Compound  Case  Method  max. KE of any other atom (E_PKA = 24.8 eV) [eV]
WSe2  recoiling W atom, 2H polytype, bonded to 6 Se, 150-atom cell at 0 K, at r2SCAN+rVV10's lattice, kicked about 3° off the line of one of its bonds, away from that neighbour, 42° from pointing at a bonded neighbour, 47° from the c axis, on a line that passes 1.4 Å from the Se atom 3.9 Å ahead  r²SCAN molecular dynamics  4.6